Relaxed structures from a DFT study of P on Si's site near the interface of SiO2 on Si3N4

They can include metastable forms and reference structures, such as a clean host or a free molecule. Learned potentials proposed many of the starting structures, and made any amorphous part.

A periodic cell (H22N162O150PSi193, charge +1), relaxed in HSE06:
528
Lattice="11.3 11.3 0 -11.3 11.3 0 0.0291 0.0511 25.4063" pbc="T T T"
O -4.987 10.147 0.148
O 6.28 10.13 0.137
Si -4.437 8.622 0.25
Si 6.867 8.623 0.243
Si -8.087 9.728 0.312
Si 3.22 9.72 0.309
O -0.803 10.572 0.328
O 10.489 10.589 0.322
O -2.292 5.893 0.363
N 1.801 6.436 0.356
N -0.572 7.845 0.43
O -2.297 17.203 0.355
N 1.788 17.776 0.353
N -0.588 19.172 0.431
Si -1.674 2.258 0.693
Si -1.676 13.562 0.692
O 4.997 5.878 0.783
N 4.172 8.338 0.828
N -7.109 8.371 0.819
O 4.992 17.225 0.795
O -0.219 2.958 0.938
N 1.683 9.243 0.879
N 1.672 20.571 0.88
O -0.227 14.253 0.951
Si 1.147 2.042 1.081
N -7.524 11.147 1.091
N 3.775 11.133 1.089
Si 1.146 13.332 1.059
Si -5.136 16.074 1.079
Si 6.122 16.101 1.084
N -3.003 3.101 1.294
Si -5.793 10.905 1.29
Si 5.507 10.912 1.285
N -3.013 14.401 1.3
Si 3.475 15.136 1.328
Si 3.491 3.846 1.413
Si -1.303 6.61 1.417
Si -1.292 17.917 1.408
N -5.032 12.332 1.63
N 6.267 12.337 1.616
O 2.556 2.562 1.69
O 2.553 13.845 1.675
N -6.201 14.801 1.715
N 5.086 14.814 1.723
N 6.616 7.949 1.82
N -4.678 7.964 1.834
N -2.039 12.175 1.817
N 9.264 12.179 1.821
Si -0.682 11.134 1.883
Si 10.617 11.13 1.881
N -0.096 5.505 2.006
Si 1.509 6.134 2.02
N -0.101 16.811 2.007
Si 1.52 17.437 1.974
Si -3.525 12.896 2.082
Si 7.773 12.901 2.077
N 0.676 0.889 2.214
N 0.678 12.181 2.208
N 2.71 16.265 2.339
N 2.712 4.981 2.377
N -4.193 5.284 2.429
Si -6.273 8.415 2.381
Si 5.034 8.415 2.393
N -4.186 16.578 2.432
Si 1.3 9.199 2.582
Si 1.301 20.494 2.577
Si -5.776 13.44 2.737
Si 5.514 13.458 2.721
Si -3.273 3.896 2.807
N -0.32 9.771 2.846
N -6.1 10.056 2.806
N 5.204 10.054 2.798
Si -3.261 15.191 2.821
N -2.154 7.107 2.896
H -1.033 9.058 2.947
Si -7.548 11.019 2.888
Si 3.754 11.021 2.888
N -2.155 18.412 2.892
H -1.032 20.363 2.948
N -0.32 21.077 2.851
Si -3.914 6.923 2.958
Si -3.905 18.219 2.958
N 1.473 7.546 3.087
N 1.469 18.846 3.081
N -4.226 13.843 3.42
N 7.071 13.845 3.41
Si -0.333 4.616 3.469
H 3.6 6.912 3.49
N -8.923 10.188 3.512
N 2.382 10.18 3.511
Si -0.322 15.918 3.462
H 3.621 18.182 3.472
N -7 12.57 3.636
N 4.305 12.564 3.628
N 0.866 3.421 3.742
N -1.818 3.847 3.742
N -6.902 7.484 3.691
N 4.4 7.486 3.697
N 0.872 14.72 3.738
N -1.809 15.143 3.749
Si 0.701 1.686 3.838
Si 0.706 12.989 3.826
Si 2.376 15.536 3.849
Si 2.359 4.238 3.891
H -1.575 1.879 4.111
H -1.564 13.192 4.117
N -0.843 1.273 4.444
N -0.839 12.568 4.436
Si -1.655 6.719 4.536
Si -1.648 18.02 4.53
N -0.146 6 4.639
N -4.482 7.38 4.579
N 6.817 7.381 4.574
N -0.144 17.296 4.642
Si 1.333 6.921 4.75
N 2.408 16.962 4.731
Si 1.341 18.216 4.728
N 2.403 5.669 4.755
N -9.344 12.438 4.902
N 1.96 12.435 4.894
N 3.419 3.523 5.012
N 3.427 14.821 4.99
N -2.872 5.557 5.106
Si -9.411 10.711 5.103
Si 1.89 10.714 5.104
Si -7.781 13.157 5.116
Si 3.522 13.159 5.105
N -2.873 16.858 5.097
Si -6.064 7.202 5.162
Si 5.24 7.202 5.169
H -3.88 13.759 5.21
H 7.411 13.757 5.206
Si -2.282 4.024 5.465
Si -2.275 15.329 5.468
N 0.322 10.405 5.669
N 0.321 21.708 5.671
N -2.041 7.777 5.844
Si -1.022 11.603 5.776
Si 10.277 11.601 5.781
N -2.04 19.078 5.84
Si -3.523 6.85 5.922
Si -3.518 18.151 5.917
Si 3.308 4.991 5.981
N 4.869 5.659 6.02
N -3.235 14.014 5.965
N 8.058 14.009 5.961
Si 3.304 16.284 5.96
N 4.865 16.959 6.016
N 1.85 7.7 6.224
N -8.231 10.137 6.238
N 3.071 10.137 6.235
N 1.855 18.992 6.213
N -2.384 10.677 6.27
N 8.915 10.676 6.272
H -0.477 5.023 6.385
H -5.75 10.662 6.422
H 5.55 10.664 6.419
H -0.477 16.334 6.389
N -6.241 8.27 6.553
N 5.06 8.27 6.557
N -1.142 4.313 6.662
N -7.124 12.826 6.684
N 4.176 12.828 6.678
N -1.146 15.629 6.671
Si -7.949 8.517 6.799
Si 3.353 8.523 6.806
Si -2.012 9.082 6.894
Si -2.009 20.381 6.894
Si -7.022 11.123 6.972
Si 4.28 11.127 6.968
N -0.572 0.847 7.313
N -0.571 12.147 7.31
N 2.281 5.17 7.383
N -4.303 6.55 7.394
Si 0.348 10.634 7.378
N 2.281 16.464 7.37
Si -5.505 16.566 7.435
Si 5.788 16.566 7.431
N -4.299 17.851 7.39
Si 0.35 21.934 7.38
Si -3.832 13.785 7.555
Si 7.465 13.784 7.553
N -5.238 14.838 7.649
N 6.06 14.839 7.647
N -3.612 9.157 7.732
N 7.691 9.156 7.734
Si -3.326 10.892 7.745
Si 7.975 10.891 7.747
Si 1.83 18.086 7.743
Si 1.83 6.792 7.756
Si -4.978 8.131 7.85
Si 6.327 8.13 7.854
N -0.547 9.279 7.947
N -4.509 12.167 7.913
N 6.79 12.165 7.912
N -0.545 20.578 7.947
N -9.672 11.505 8.136
N 1.628 11.504 8.134
Si -6.624 13.842 8.089
Si 4.674 13.842 8.085
Si -1.051 3.791 8.25
N 0.583 3.155 8.265
N 3.168 7.689 8.33
N 0.582 14.456 8.265
Si -1.05 15.095 8.254
N 3.165 18.985 8.325
Si 0.529 1.49 8.409
Si 0.529 12.792 8.406
N -2.374 2.709 8.503
N -2.372 14.01 8.507
Si 1.954 4.059 8.637
Si 1.955 15.36 8.629
N -7.089 10.839 8.697
N 4.21 10.839 8.693
N 4.908 5.54 8.849
N 4.902 16.838 8.847
N 0.582 6.948 8.945
N -8.035 14.384 8.878
N 3.262 14.381 8.875
N 0.582 18.244 8.937
N -2.426 11.158 9.181
N 8.874 11.158 9.182
Si -5.64 11.666 9.233
Si 5.658 11.666 9.232
Si 0.235 8.603 9.3
Si 0.238 19.898 9.297
Si 4.303 7.012 9.443
Si -8.712 10.966 9.429
Si 2.588 10.968 9.427
Si 4.299 18.312 9.439
N -5.683 8.143 9.46
N 5.621 8.142 9.462
N -1.08 4.854 9.593
Si -1.892 12.752 9.579
Si 9.406 12.753 9.579
N -1.08 16.156 9.599
H -6.027 16.278 9.608
H 5.274 16.28 9.606
N -6.209 13.153 9.705
N 5.09 13.154 9.702
N 1.687 9.547 9.859
N 1.688 20.845 9.858
N -0.214 1.261 9.965
N -0.212 12.56 9.963
H -1.929 4.833 10.137
N 1.706 4.827 10.165
Si 0.245 5.737 10.207
H -1.916 16.109 10.162
N 1.71 16.129 10.16
Si 0.248 17.038 10.205
N -4.833 10.644 10.29
N 6.466 10.646 10.291
Si -7.739 13.593 10.413
Si 3.561 13.594 10.411
Si -3.249 11.175 10.672
Si 8.05 11.177 10.673
N -8.896 12.292 10.66
N 2.405 12.292 10.659
Si -5.429 9.135 10.839
Si 5.872 9.137 10.842
N -0.396 8.681 10.891
N -0.394 19.977 10.887
N 3.864 6.489 11.03
H -2.499 7.038 11.037
N -2.859 12.871 10.973
N 8.439 12.873 10.974
N 3.865 17.79 11.029
H -2.5 18.336 11.042
Si 2.928 5.02 11.349
Si 2.929 16.32 11.346
Si 0.649 0.854 11.366
Si 0.651 12.154 11.365
Si 1.175 9.209 11.46
Si 1.175 20.507 11.458
N -7.63 14.774 11.705
N 3.671 14.774 11.703
N -0.13 6.252 11.84
Si -1.327 7.537 11.768
N -0.128 17.551 11.839
Si -1.325 18.835 11.768
O -4.246 8.742 11.915
O 7.055 8.745 11.916
N -6.824 9.168 11.906
N 4.477 9.168 11.908
N -2.591 10.753 12.224
N 8.709 10.756 12.225
Si -7.532 7.634 12.312
Si 3.768 7.635 12.313
N -10.349 10.672 12.267
N 0.954 10.674 12.268
N 2.041 8.014 12.393
N 2.041 19.313 12.393
Si -2.214 12.466 12.484
Si 9.085 12.468 12.484
N -0.511 1.589 12.587
N -0.51 12.888 12.585
O 2.235 5.418 12.776
O 2.237 16.717 12.773
Si 1.156 6.617 12.931
O -5.692 16.041 12.924
O 5.606 16.039 12.929
Si 1.158 17.916 12.931
Si -3.857 9.935 12.993
Si 7.445 9.938 12.995
N -5.205 11.059 13.023
N 6.095 11.06 13.025
Si -6.765 14.835 13.245
Si 4.531 14.834 13.247
N -1.688 8.165 13.318
Si -6.681 10.239 13.305
Si 4.621 10.239 13.308
N -1.683 19.467 13.317
H -1.121 8.982 13.517
O -8.029 11.12 13.504
O 3.274 11.119 13.508
H -1.114 20.281 13.517
O -5.883 13.541 13.579
O 5.413 13.54 13.583
N -6.64 7.053 13.746
N 4.662 7.053 13.746
O -3.254 12.936 13.662
O 8.045 12.938 13.664
Si -9.588 10.744 13.787
Si 1.713 10.747 13.787
Si -5.288 5.962 13.909
O -3.842 6.752 13.89
Si -4.785 12.443 13.944
Si 6.514 12.445 13.947
Si -5.283 17.265 13.901
O -3.839 18.058 13.881
Si 0.121 1.88 14.125
Si 0.12 13.181 14.124
O 1.188 3.082 14.187
O 1.182 14.387 14.19
O 0.844 6.889 14.51
Si -2.888 7.942 14.516
O 0.846 18.187 14.509
Si -2.884 19.245 14.514
O 3.604 3.733 14.603
N -3.727 9.443 14.642
N 7.577 9.445 14.643
O -10.362 11.869 14.612
O 0.94 11.872 14.611
O 3.599 15.035 14.602
O 1.525 9.43 14.671
O 1.526 20.728 14.671
N -6.446 9.547 14.889
N 4.859 9.546 14.891
O -1.041 2.155 15.191
Si -6.775 7.92 15.236
Si 4.527 7.918 15.236
O -1.046 13.448 15.186
O -5.102 5.163 15.317
O -5.086 16.464 15.307
Si 2.249 3.292 15.405
Si 2.245 14.596 15.409
Si 1.541 8.027 15.45
O -4.903 11.832 15.457
O 6.399 11.832 15.46
Si 1.541 19.325 15.451
Si -5.01 10.194 15.619
Si 6.294 10.194 15.622
O 3.058 7.631 15.823
O 3.059 18.93 15.825
O -2.185 7.767 15.957
O -2.187 19.065 15.957
O -8.872 13.183 16.241
O 2.429 13.186 16.241
O -5.658 7.403 16.321
O 5.64 7.396 16.322
O 1.537 4.372 16.437
O 1.531 15.67 16.444
Si -4.963 5.973 16.704
Si -4.956 17.269 16.697
Si -1.049 1.99 16.789
O -0.79 5.804 16.827
Si -1.053 13.289 16.785
O -0.787 17.109 16.831
O 0.834 8.249 16.877
O 0.834 19.549 16.877
Si -1.998 6.794 17.228
O -5.141 9.97 17.232
O 6.167 9.971 17.236
O -2.535 12.833 17.162
O 8.764 12.851 17.166
Si -1.996 18.096 17.232
O 0.097 0.971 17.269
O -3.471 6.1 17.326
O 0.099 12.279 17.269
O -3.47 17.401 17.331
Si 0.219 4.67 17.375
Si -9.598 12.204 17.367
Si 1.704 12.21 17.367
Si 0.213 15.969 17.385
O -0.711 3.372 17.514
O -9.322 10.584 17.487
O 1.973 10.588 17.479
O -0.73 14.677 17.504
O -5.813 16.411 17.723
O 5.482 16.434 17.746
Si 1.222 9.269 18.087
Si 1.229 20.559 18.094
O -6.593 14.099 18.413
O 4.701 14.099 18.388
Si -3.306 13.075 18.547
Si 7.987 13.096 18.547
Si -5.454 10.77 18.61
Si 5.851 10.777 18.611
O -3.995 14.542 18.592
O 7.291 14.556 18.593
O -1.636 7.513 18.651
O -0.204 9.701 18.731
O -4.45 11.997 18.711
O 6.859 12.002 18.713
O -9.021 12.881 18.725
O 2.282 12.877 18.728
Si -5.462 15.213 18.728
Si 5.817 15.219 18.737
O -1.64 18.819 18.654
O -0.197 21 18.732
O -6.906 11.466 18.766
O 4.399 11.469 18.759
O 0.616 5.086 18.874
O 0.601 16.377 18.884
Si -7.461 12.941 19.136
Si 3.843 12.947 19.133
O 2.104 8.429 19.19
O 2.104 19.709 19.191
Si -1.319 8.845 19.536
Si -1.311 20.147 19.541
O -2.232 12.78 19.71
O 9.063 12.816 19.714
O -2.733 9.575 19.781
O 8.576 9.582 19.787
O -5.259 9.835 19.925
O 6.051 9.849 19.934
O 3.859 6.592 20.164
O 5.756 15.934 20.178
O -5.506 15.963 20.156
O 3.842 17.868 20.208
Si 2.521 7.484 20.45
Si 0.741 4.986 20.47
Si 0.745 16.266 20.483
Si 2.508 18.771 20.469
O -7.397 13.401 20.687
O 3.928 13.405 20.679
O 1.844 15.107 20.727
O 1.82 3.812 20.753
O 1.336 6.445 20.895
Si -3.93 9.843 20.853
Si 7.383 9.857 20.858
O 1.316 17.737 20.904
Si 4.864 5.644 21.03
O -0.692 8.739 21.045
O -0.683 20.046 21.048
Si 4.843 16.916 21.077
Si -2.326 12.282 21.244
Si 8.995 12.293 21.238
O -0.649 4.583 21.265
O -0.642 15.844 21.271
Si 3.15 3.274 21.488
O -3.633 11.324 21.495
O 7.69 11.336 21.501
Si 3.139 14.542 21.509
O -1.064 11.35 21.634
O 10.264 11.366 21.606
O 2.895 8.436 21.723
O 2.872 19.748 21.722
O 4.01 4.577 21.905
O -2.276 2.404 22.043
O -5.511 6.538 21.984
O 5.77 6.564 21.978
O -4.039 8.718 22.014
O 7.264 8.73 22.022
O -2.332 13.703 22.027
O 3.999 15.842 21.956
Si -0.467 9.94 22.136
Si -0.452 21.254 22.132
Si -1.257 3.6 22.44
O 1.114 10.234 22.379
O -10.177 10.262 22.376
Si -1.253 14.852 22.438
O 2.664 13.768 22.821
Si -4.501 7.413 22.876
Si 6.808 7.415 22.864
O -8.573 13.864 22.86
O 0.034 2.827 23.026
Si -9.112 9.198 22.966
Si 2.196 9.19 22.956
O -0.014 13.989 22.989
O -3.218 6.504 23.286
O -3.224 17.794 23.276
O -1.154 9.424 23.504
O -1.17 20.765 23.492
Si 1.451 2.98 23.698
O -1.984 4.355 23.671
Si 1.404 14.247 23.676
O -1.972 15.638 23.667
O 1.547 4.755 23.786
O 1.315 8.103 23.798
O 1.446 15.924 23.752
O 1.269 19.447 23.798
O 3.668 17.85 24.016
O 3.621 6.459 24.065
O -8.085 9.824 24.067
O 3.225 9.8 24.065
Si -2.984 5.376 24.434
N -5.196 7.79 24.398
N 6.09 7.778 24.388
Si -2.96 16.666 24.422
Si 2.532 16.808 24.586
H -1.754 1.841 24.721
P 2.537 5.53 24.681
H -1.772 13.142 24.722
O 1.538 1.95 24.925
O 1.487 13.194 24.907
O -4.384 4.768 25.021
O -4.372 16.061 25.006
Si -6.601 7.168 25.14
Si -1.346 9.257 25.091
Si -1.344 20.568 25.08
Si 4.733 7.157 25.18
O 3.347 15.542 25.188
O 3.283 4.311 25.257
O 8.431 8.883 25.334
Si 1.068 8 25.379
O -2.856 8.863 25.372
Si 1.07 19.293 25.388
